compound, system, theory, d(Re–Cl) of the breaking bond [angstrom], bond order (Mayer) of the Re–Cl bond undergoing cleavage, d(Si–H) of the breaking bond [angstrom], bond order (Mayer) of the Si–H bond undergoing cleavage, r(Re–H) for the bond being formed [angstrom], Mayer bond order of the developing rhenium–hydrogen bond
the transition state of the gas-phase ligand exchange ReCl5 + SiH2Cl2 → ReHCl4 + SiHCl3, triplet path, ωB97X-D3(BJ), 2.46, 0.56, 1.82, 0.29, 1.70, 0.61